Computed values

According to GGA-PBEsol, hexagonal LuRu₃B₂ [P6/mmm] has a cell parameter a of 5.417 Å, a cell parameter along the c axis of 2.993 Å, a crystal density of 10.91 g/cm3, a mean NN distance of 2.302 Å and an avg. distance from Ru to its 4 NNs of 2.164 Å. When it is measured, a = 5.439 Å (hexagonal CeCo3B2 type).
At the GGA-PBEsol level, rock-salt lanthanum arsenide [Fm-3m] (remark: doubtful) shows a N(E) within ~0.2 eV of EF of 0.114 states/eV per atom.
At the HSE level, a film with its surfaces parallel to the (001) planes of Sc₂SnO₅ (roughly 10 angstroms thick, using the ordered phase's crystallographic axes, outermost oxygen atoms replaced by selenium) shows a computed band-gap energy of 0.76 eV.
According to r2SCAN+D3(BJ), an ultrathin sheet of monoclinic Th₂SeS₅ [Pm] (2-layer-thick film) (remark: doubtful) has an ionisation energy of 6.36 eV.